{"compound": "Si5Ge2CSn2", "space_group": "#8", "method": "DFT-r2SCAN", "energy of mixing from Si5Ge3Sn2 and Si5C3Sn2 in the Cm structure [meV/atom]": 35.21}
{"compound": "Pd2Ni2Zn3", "space_group": "#166", "method": "DFT-PBEsol", "formation energy [eV/atom]": -0.32}
{"compound": "Ca2Au2Zn", "space_group": "#127", "system": "(100) facet, film thickness 7.3 Å", "method": "DFT-PBEsol", "surface energy [J/m2]": 0.83}
{"compound": "Ag6SiGeTe8", "space_group": "Pm", "method": "DFT-HSE06", "remark": "doubtful: it includes the strain energy of another functional's geometry", "energy of mixing from Ag3SiTe4 and Ag3GeTe4 in the Pmn21 structure [meV/atom]": 0.003}
{"compound": "Ti4CrAlC2", "space_group": "#187", "system": "magnesium dopant on a titanium site (site 1 of 2), with 6.25% magnesium", "method": "DFT-HSE06", "density of states within about 0.4 eV of the Fermi level [states/eV per atom]": 0.355, "spin polarisation near the Fermi level [%]": 31.78, "net spin moment of the cell [μB]": 15.39, "largest spin moment on one atom [μB]": 4.240}
{"compound": "Nb2WSiGe", "space_group": "#26", "method": "rev-vdW-DF2", "density of states within about 0.4 eV of the Fermi level [states/eV per atom]": 0.595}
{"compound": "cobalticyanic acid", "space_group": "#162", "system": "neutral nitrogen self-interstitial, simulation box of 32 atoms", "method": "DFT-HSE06", "calculated widest gap near the Fermi level [eV]": 5.803, "calculated gap between filled and empty levels [eV]": 5.803, "net spin moment of the cell [μB]": 3, "largest spin moment on one atom [μB]": 2.734}
{"compound": "NbInS2", "space_group": "#187", "system": "(11-20) facet, film thickness 8.2 Å", "method": "DFT-HSE06", "calculated band gap [eV]": 0.00}
{"compound": "InGaAl4Sb6", "space_group": "#1", "system": "neutral antimony-on-aluminum antisite (site 2 of 4), 24-atom cell, μi = μi(pure element)", "method": "vdW-DF-cx", "remark": "doubtful: it includes the strain energy of another functional's geometry", "formation energy [eV]": 1.60}
{"compound": "YSc6InN8", "space_group": "P4/mmm", "system": "neutral Sc vacancy (site 2 of 3), 32-atom cell", "method": "AK13", "remark": "doubtful: the moment doesn't fit the electron count, so bands are partly filled on this k-mesh", "net spin moment of the cell [μB]": 2.475, "largest spin moment on one atom [μB]": 0.296}
{"compound": "GeBi2Te4", "space_group": "#166", "system": "molybdenum dopant on a bismuth site, 1 out of 8", "experimental value": "undoped GeBi2Te4 (R-3m): band gap 0.23 eV", "method": "GW (G0W0@r2SCAN)", "calculated widest gap near the Fermi level [eV]": 0.648, "calculated gap between filled and empty levels [eV]": 0.648}
{"compound": "LuH3", "space_group": "P-3c1", "system": "neutral H vacancy (next to 9 H and 3 Lu), 24-atom cell", "method": "DFT (LDA)", "remark": "doubtful", "net spin moment of the cell [μB]": 0.119, "largest spin moment on one atom [μB]": 0.019}
{"compound": "InGaPAs", "space_group": "Pmm2", "system": "(100) surface, 10.1 Å film", "method": "optPBE-vdW", "calculated band gap [eV]": 0.86}
{"compound": "Nb4Pd7Pt5", "space_group": "#8", "method": "PET-OMat-S (machine-learned potential)", "transverse speed of sound in a polycrystal [km/s]": 2.537, "elastic Debye temperature [K]": 337.3}
{"compound": "Co2PdNi", "space_group": "#187", "method": "DFT-HSE06", "remark": "doubtful: it includes the strain energy of another functional's geometry", "formation energy [eV/atom]": 0.04}
{"compound": "NiCo2Ge2", "space_group": "#51", "system": "arsenic dopant on a germanium site (9-fold site), 1 out of 12", "method": "DFT-r2SCAN", "substitution energy [eV]": 0.12}
{"compound": "BaSrBiF2", "space_group": "I4mm", "system": "(100) surface, 4.1 Å film", "method": "DFT-r2SCAN", "remark": "doubtful: it includes the strain energy of another functional's geometry", "surface energy [J/m2]": 0.54}
{"compound": "MgHf4Zn", "space_group": "#123", "system": "(101) facet, film thickness 12.2 Å", "method": "DFT-PBEsol", "density of states within about 0.2 eV of the Fermi level [states/eV per atom]": 0.886}
{"compound": "Y3ZnGa2", "system": "(110)-oriented film, thickness ≈ 10 Å, In substituted for the outermost Ga", "method": "DFT-r2SCAN", "work function [eV]": 3.62}
{"compound": "wolframite-type gallium orthotantalate", "system": "nickel dopant on a gallium site, with 25% nickel", "method": "DFT-r2SCAN", "lattice constant a [Å]": 4.583, "lattice constant b [Å]": 5.575, "lattice constant c [Å]": 4.981, "mean distance from the doped site to its 6 nearest neighbours [Å]": 1.995, "change in volume per atom [%]": 0.035}
{"compound": "MnAu3", "space_group": "#194", "system": "(0001) facet, film thickness 4.7 Å", "method": "DFT-PBEsol", "remark": "not the ground state", "density of states within about 0.2 eV of the Fermi level [states/eV per atom]": 0.355, "largest spin moment on one atom [μB]": 4.239}
{"compound": "YHfP2", "space_group": "#166", "system": "(11-20) facet, film thickness 3.8 Å", "method": "DFT-HSE06", "work function [eV]": 3.26}
{"compound": "SrCa3Se4", "space_group": "#74", "method": "DFT (LDA)", "electron effective mass [m_e]": 0.38}
{"compound": "Mg2CdHgTe4", "space_group": "#156", "system": "gallium dopant on a mercury site, 1 out of 4", "method": "DFT-r2SCAN", "remark": "doubtful: the moment doesn't fit the electron count, so bands are partly filled on this k-mesh", "net spin moment of the cell [μB]": 0.556, "largest spin moment on one atom [μB]": 0.120}
{"compound": "Mg2ZnN2", "space_group": "#139", "system": "(110) facet, film thickness 6.6 Å", "method": "DFT (LDA)", "surface energy [J/m2]": 0.83}
{"compound": "Nb3MoAl2C2", "space_group": "#156", "system": "(11-20) facet, film thickness 4.6 Å", "method": "r2SCAN+SOC", "remark": "doubtful: it includes the strain energy of another functional's geometry", "surface energy [J/m2]": 2.61}
{"compound": "SnGe2", "space_group": "#8", "method": "BEEF-vdW", "remark": "doubtful: the average over energy may be far from the value at the Fermi level itself, and can even change the other way", "density of states within about 0.4 eV of the Fermi level [states/eV per atom]": 0.113}
{"compound": "Ba2Ga2Al2Se5S3", "space_group": "#1", "method": "PET-OMAD-S+D3(BJ) (machine-learned potential)", "formation energy [eV/atom]": -1.25}
{"compound": "MoVS3Se", "space_group": "#25", "system": "neutral vacant vanadium site (next to 2 S and 4 Se), 24-atom cell, μi = μi(pure element)", "method": "MACE-MPA-0 (machine-learned potential)", "remark": "doubtful: it includes the strain energy of another functional's geometry", "formation energy [eV]": 4.09}
{"compound": "Pd2AgZn", "space_group": "#123", "system": "neutral silver-on-palladium antisite, 32-atom cell, μi = μi(pure element)", "method": "DFT-HSE06", "remark": "doubtful: it includes the strain energy of another functional's geometry", "formation energy [eV]": 0.79}
{"compound": "Fe3Ge", "space_group": "Fm-3m", "system": "(110) surface, 6.0 Å film", "method": "DFT-r2SCAN", "surface energy [J/m2]": 1.70}
{"compound": "LiBaInCl6", "space_group": "#149", "method": "DFT-r2SCAN", "remark": "doubtful", "hole mass (harmonic mean over directions) [m_e]": 4.071}